F on O's site in amorphous InGaZnO4 (cooled at 270 K/ps), at an O site originally bonded to Ga at 1.84 Å, Zn at 1.98 Å, Zn at 2.15 Å, In at 2.20 Å; HISS (remark: a learned potential made the glass; not checked against measurements; one site in one model); transition level (−/+) below Ec: -0.12 eV